First-principles data

According to HSE06-D3(BJ)//r²SCAN+rVV10, the etch step Br2(g) → Br (held as an anion, near the surface but with no covalent bond to it) + Br (on its neighbour Si and the site's own Si), with the surface's Si-Si (the named bond) parted (the first reaction of Br2 near the Si-Si back bond of (*Si)2SiBr2; once the site has reacted with 1 Br2) on silicon (100)-(2×1) with a single bromine on each dimer atom (1.18 nm² cell) (remark: not checked against measurements; includes the strain of a crowded layer; one ligand starts as a bridge to another atom) has an adsorption energy E_ads prior to reaction, with negative values for exothermic adsorption of -0.36 eV and a reaction energy with the separated reactants as the zero of energy of 0.88 eV.

According to HSE06-D3(BJ)//r²SCAN+rVV10 with a CCSD(T) cluster correction, the etch step (*O)3SiF + ClF3(g) → (*O)2SiF2 + *OClF2 (ClF3 breaking the Si-O back bond) on low-cristobalite SiO₂(101) surface with 4.9 F per 100 Å² (1.63 nm² cell) (remark: not checked against measurements) has an adsorption energy ΔE_ads of the unreacted species (more negative = more strongly bound) of -0.22 eV.